Simulation summary

At the DFT (LDA) level, Ruddlesden-Popper ZrBa2O4 (space group No. 139) (remark: doubtful: it includes the strain energy of another functional's geometry) shows a formation energy from the elements of -3.47 eV/atom.